First-principles data

PBEsol gives MoCo4Nb [C2/m] a frequency of the lowest Γ-point optical mode (negative values denote imaginary frequencies) of 123.3 cm-1.